* CH$_2$CH(C)O on Rh(211): r²SCAN+rVV10//rev-vdW-DF2 (remark: the same calculation in rev-vdW-DF2 missed its lab check; the slab's lower magnetic state isn't used) E$_{form}$ (ref. CH$_4$(g), H$_2$O(g), H$_2$(g)) 3.23 eV
* chlorine interstitial in a-InGaZnO$_4$, site optimized at q = -1 to chloride, Cl bound to In neighbors at 2.57 Å, 2.81 Å and 2.93 Å, ε$_F$ at the CBM, Cl chemical potential from ½Cl$_2$: HSE06 (relaxed in HSE06) (remark: a learned potential made the glass; not checked against measurements; one site in one model; includes a lasting rearrangement of the glass) formation energy in charge state -1 -1.14 eV
* RuHF$_4$ on Ru(0001): RPBE//rev-vdW-DF2 (remark: the same calculation in rev-vdW-DF2 missed its lab check) formation energy w.r.t. Ru(s) + HF(g) + H$_2$(g) 0.91 eV
* adsorbed SiH$_3$SiH on Si-terminated TaSi$_2$(10$\bar{1}$2): optB88-vdW//rev-vdW-DF2 (remark: the same calculation in rev-vdW-DF2 missed its lab check) formation energy relative to SiH$_4$(g) and H$_2$(g) -0.96 eV
* CH$_3$C(O)$_2$CHC(CH$_2$)O on Mo(110): optB88-vdW//rev-vdW-DF2 (remark: the same calculation in rev-vdW-DF2 missed its lab check) E$_{form}$ (ref. CH$_4$(g), H$_2$O(g), H$_2$(g)) 1.77 eV
* CH adsorbed on Ir(111) already carrying 23.3 B adatoms per square nanometre, 1.03 nm² surface supercell: rev-vdW-DF2 (remark: this method missed its lab check on clean surfaces; the surface itself rearranges; the layer rearranges into a lower form than its reference; the search may have missed a lower arrangement of the layer) formation energy relative to CH$_4$(g) and H$_2$(g) -0.37 eV, weakening of adsorption relative to the clean surface (positive if weaker) -0.78 eV
* BO adsorbed on Si-terminated MnP-type RhSi(011) (axes b < a < c): rev-vdW-DF2 (remark: this method missed its lab check) E$_{form}$ (ref. BH$_3$(g), H$_2$O(g), H$_2$(g)) -2.12 eV
* MoO$_2$(HBr)NBr adsorbed on the Mo/N-terminated (001) surface of β-Mo$_2$N: rev-vdW-DF2 (remark: this method missed its lab check) ΔE$_f$ (vs. Mo(s), HBr(g), NH$_3$(g), H$_2$O(g), H$_2$(g)) -4.19 eV
* SiH$_2$SiH$_2$* on Co/Si-terminated CoSi$_2$(110): rev-vdW-DF2 (remark: this method missed its lab check) formation energy relative to SiH$_4$(g) and H$_2$(g) -1.90 eV